Computed values

Within MACE-MPA-0 (machine-learned potential), the (110) surface of Ta2SnO6 (space group C2/m) (7.1 Å film) (remark: doubtful: the cells may differ in a second way, such as a distortion that only some of them made, so their differences needn't come from the stated change) is found to have a specific surface energy of 0.53 J/m².
The (0 1 0) surface of palladium germanide Pd3Ge (space group Pnma) (7.8 Å thick) was studied in GGA-PBEsol, where its specific surface energy equals 1.85 J/m².
Within SevenNet-l3i5 (machine-learned potential), the (11-20) surface of La2Au6Al intermetallic (space group P-3m1) (9.4 Å thick) is found to have a specific surface energy of 0.71 J/m².
Within HSE, the (11-20) surface of titanium tungsten oxide Ti6WO12 (space group R-3) (9.0 Å thick) (remark: doubtful: it includes the strain energy of another functional's geometry) is found to have a specific surface energy of 0.77 J/m².
The (110) surface of B2 PtAl (space group Pm-3m) (10.8 Å film) was studied in MEAM (force field), where its specific surface energy equals 1.85 J/m².
Within HSE, the (0 0 1) surface of Hf2PtGa2 intermetallic (space group C2/m) (8.6 Å thick) (remark: doubtful: it includes the strain energy of another functional's geometry) is found to have a specific surface energy of 1.87 J/m².
Within HSE, the (0 0 1) surface of TaPd3 intermetallic (space group P21/m) (9.0 Å thick) (remark: doubtful: it includes the strain energy of another functional's geometry) is found to have a specific surface energy of 1.95 J/m².
Within SevenNet-0 (machine-learned potential), the (10-10) surface of scandium iron silicide Sc2Fe3Si (space group P63/mmc) (8.5 Å thick) is found to have a specific surface energy of 1.68 J/m².
Within LDA, the (010) surface of SrRu2Ge2 (space group Fddd) (7.8 Å film) (remark: doubtful: it includes the strain energy of another functional's geometry) is found to have a specific surface energy of 1.80 J/m².
Within optB88-vdW, the (110) surface of Mg2LaPd (space group Cmcm) (11.9 Å film) (remark: doubtful: it includes the strain energy of another functional's geometry) is found to have a specific surface energy of 1.06 J/m².
The (100) surface of La3GeN (space group P4/mbm) (7.0 Å film) was studied in PET-OMat-S (machine-learned potential), where its specific surface energy equals 0.48 J/m².
Within HSE, the (10-10) surface of CrIr5 intermetallic (space group P-62m) (12.2 Å thick) (remark: doubtful: it includes the strain energy of another functional's geometry) is found to have a specific surface energy of 3.64 J/m².
Within WC, the (0 1 0) surface of barium gallium germanide Ba3Ga2Ge2 (space group Immm) (5.0 Å thick) (remark: doubtful: it includes the strain energy of another functional's geometry) is found to have a specific surface energy of 0.86 J/m².
The (101) surface of NbSn2 (space group I4/mcm) (6.5 Å film) was studied in PET-OMat-S (machine-learned potential) (remark: doubtful: the cells may differ in a second way, such as a distortion that only some of them made, so their differences needn't come from the stated change), where its specific surface energy equals 1.00 J/m².
The (10-10) surface of CdCN2 (space group R-3m) (6.1 Å film) was studied in LDA, where its specific surface energy equals 0.86 J/m².
The (0001) surface of ytterbium aluminum germanide YbAl2Ge2 (space group P-3m1) (6.7 Å thick) was studied in HSE12s+SOC (remark: doubtful: it includes the strain energy of another functional's geometry), where its specific surface energy equals 0.84 J/m².
Within GGA-PBEsol, the (1 0 0) surface of As1 Cu1 In2 Te2 (space group I-4m2) (6.5 Å thick) is found to have a specific surface energy of 0.50 J/m².
Within PET-MAD-S 1.6 (machine-learned potential), the (0 0 1) surface of ThPt2 intermetallic (space group I4/mmm) (7.2 Å thick) is found to have a specific surface energy of 1.17 J/m².
The (1 0 0) surface of ordered Hg0.75Zn0.25Te (space group I-42m) (6.4 Å thick) was studied in GGA-PBEsol (remark: doubtful: the cells may differ in a second way, such as a distortion that only some of them made, so their differences needn't come from the stated change), where its specific surface energy equals 0.45 J/m².
The (1 0 0) surface of Pb4 S1 Se4 Sn1 (space group C2/m) (12.3 Å thick) was studied in MS-PBEl (remark: doubtful: it includes the strain energy of another functional's geometry), where its specific surface energy equals 0.26 J/m².
Within N12, the (1 1 0) surface of Sc2ZnGa intermetallic (space group Fm-3m) (11.7 Å thick) (remark: doubtful: it includes the strain energy of another functional's geometry) is found to have a specific surface energy of 1.52 J/m².
Within HSE, the (1 0 0) surface of TaIr intermetallic (space group Pmma) (6.9 Å thick) (remark: doubtful: it includes the strain energy of another functional's geometry) is found to have a specific surface energy of 2.72 J/m².
Within LDA, the (1 0 0) surface of ordered Cd0.6Zn0.4S (space group C2) (8.9 Å thick) (remark: doubtful: it includes the strain energy of another functional's geometry) is found to have a specific surface energy of 1.06 J/m².
The (101) surface of LaY4Al5 (space group P4/mmm) (10.6 Å film) was studied in r2SCAN+SOC (remark: doubtful: it includes the strain energy of another functional's geometry), where its specific surface energy equals 1.36 J/m².